Simulation summary

| Compound | Symmetry | Case | Method | E_vac − EF [eV] | observed |
|---|---|---|---|---|---|
| tetragonal Fe2B | I4/mcm | (312) surface | RPBE | 4.42 | Fe2B (I4/mcm): work function = 3.3 eV |